Calculated properties

Ag3VS4 (P-43m, #215) | PBEsol | enthalpy of formation -0.4 eV/atom
K2NaAlP2 (Ibam, #72) | HSEsol | enthalpy of formation -0.6 eV/atom